Within SCAN+rVV10, hexagonal Ga2Au2HfBa (space group P-6m2) is found to have a formation energy of -0.82 eV atom⁻¹.

Within MS-PBEl, rhombohedral ZnCd2Mg2Te5 (space group R3m) (remark: doubtful: it includes the strain energy of another functional's geometry) is found to have a formation energy of -0.63 eV atom⁻¹.

tetragonal AgRuTiY (space group P4mm) was studied in HSE06 hybrid DFT, where its formation energy equals -0.40 eV atom⁻¹.

triclinic K6B2AsP3 (space group P1) was studied in PBEsol+D3(BJ) (remark: doubtful: it includes the strain energy of another functional's geometry), where its formation energy equals -0.35 eV atom⁻¹.

Within rVV10, monoclinic Bi2OTe2 (space group C2/m) is found to have a formation energy of -0.54 eV atom⁻¹.

Within r2SCAN meta-GGA, HgZn2S2Te (space group P3m1) is found to have a formation energy of -0.54 eV atom⁻¹.

monoclinic Al2YCu3O6 (space group C2/m) was studied in DFT (PBEsol), where its formation energy equals -2.18 eV atom⁻¹.

monoclinic Mg3Ge2ZnO6 (space group Pm) was studied in r2SCAN+rVV10, where its formation energy equals -2.04 eV atom⁻¹.

Within mBEEF, rhombohedral Pb2Se3 (space group R-3m) (remark: doubtful: it includes the strain energy of another functional's geometry) is found to have a formation energy of -0.20 eV atom⁻¹.

tetragonal VTaGe (space group P4/nmm) was studied in MACE-MPA-0 (machine-learned potential), where its formation energy equals -0.36 eV atom⁻¹.

Within r2SCAN+SOC, tetragonal RuMo5 (space group P4/mmm) is found to have a formation energy of 0.11 eV atom⁻¹.

Within r2SCAN meta-GGA, tetragonal Mg4K2Cs2SbP3 (space group I4mm) is found to have a formation energy of -0.75 eV atom⁻¹.

orthorhombic Cu3Pd (space group Pmm2) was studied in optB88-vdW, where its formation energy equals -0.05 eV atom⁻¹.

tetragonal ZnNb2Hf2 (space group I4/mmm) was studied in r2SCAN+SOC, where its formation energy equals -0.11 eV atom⁻¹.

Within WC, Hg3MgS2Se2 (space group Cmm2) (remark: doubtful: it includes the strain energy of another functional's geometry) is found to have a formation energy of -0.45 eV atom⁻¹.

Within PET-MAD-S 1.6 (machine-learned potential), CdAsP (space group I212121) is found to have a formation energy of -0.13 eV atom⁻¹.